| Compound | Symmetry | System | Method | Remark | γ_surf [J m-2] | experiment |
|---|---|---|---|---|---|---|
| (110) Y4AgZn surface | #123 | slab thickness = 12.5 Å | vdW-DF3-opt2 | doubtful: it includes the strain energy of another functional's geometry | 1.06 | - |
| (100) LaNiGeN surface | #129 | slab thickness = 3.8 Å | HSE06 | doubtful: it includes the strain energy of another functional's geometry | 1.09 | - |
| (010) Mg2ZnSi surface | #38 | slab thickness = 5.8 Å | BLYP | doubtful: it includes the strain energy of another functional's geometry | 0.60 | - |
| Ba2SrIn2As4 | C2/m | (010) surface, 8.7 Å film | PET-OMAD-S (machine-learned potential) | - | 0.64 | - |
| (110) NbRh5In4 surface | #123 | slab thickness = 8.6 Å | HSE06 | doubtful: it includes the strain energy of another functional's geometry | 1.48 | - |
| (110) Ca2Zn3Ge surface | #26 | slab thickness = 11.4 Å | PBEsol | - | 1.19 | - |
| (11-20) ordered Cd0.2Hg0.4Zn0.4S surface | #160 | slab thickness = 4.0 Å | r2SCAN+SOC | doubtful: it includes the strain energy of another functional's geometry | 0.26 | - |
| (11-20) ordered Sn0.2Ge0.8S0.8Te0.2 surface | #160 | slab thickness = 3.9 Å | PET-OMAD-S (machine-learned potential) | - | 0.22 | - |
| SiC | Cm | (010) surface, 7.4 Å film | r2SCAN | doubtful: it includes the strain energy of another functional's geometry | 1.23 | SiC (phase not stated): mean surface energy 2.8 J/m² (ceramic) |
| (10-10) tin arsenide surface | #194 | slab thickness = 13.7 Å | r2SCAN+D3(BJ) | - | 0.70 | - |
| WMoRu6 | P-3m1 | (10-10) surface, 9.4 Å film | PBEsol | - | 3.21 | - |
| (11-20) calcium nitride hydride surface | #166 | slab thickness = 3.5 Å | PBEsol | - | 0.99 | - |
| (001) Zr2In surface | #12 | slab thickness = 6.9 Å | r2SCAN+rVV10 | - | 1.67 | - |
| (11-20) Fe2CoNi4 surface | #160 | slab thickness = 3.7 Å | PBEsol | - | 2.69 | - |
| Co2PtNiCu4 | P3m1 | (11-20) surface, 6.4 Å film | HISS | doubtful: it includes the strain energy of another functional's geometry | 1.31 | - |
| (11-20) SrCaNF surface | #160 | slab thickness = 10.8 Å | HSE06 | - | 1.03 | - |
| Ba4AgGe | C2/c | (001) surface, 9.2 Å film | rev-vdW-DF2 | doubtful: it includes the strain energy of another functional's geometry | 0.50 | - |
| (100) Ni4Zn3Ge surface | #139 | slab thickness = 7.7 Å | HSE06 | doubtful: it includes the strain energy of another functional's geometry | 1.42 | - |
| (001) rutile hafnium oxide surface | - | slab thickness = 8.0 Å | MACE-MPA-0+D3(BJ) (machine-learned potential) | - | 2.36 | - |
| (11-20) La2CoAlO6 surface | #148 | slab thickness = 10.7 Å | HSE06 | - | 1.41 | - |
| Ba2Pt2In | C2/c | (010) surface, 12.4 Å film | PBEsol | - | 0.86 | - |
| (11-20) ZrCuAl surface | #187 | slab thickness = 8.4 Å | PBEsol | - | 2.02 | - |
| (001) ordered Mg1.5Zn4.5Al surface | #71 | slab thickness = 11.7 Å | r2SCAN | - | 0.91 | - |
| (10-10) TaW6 surface | #148 | slab thickness = 6.8 Å | PBEsol | - | 3.79 | - |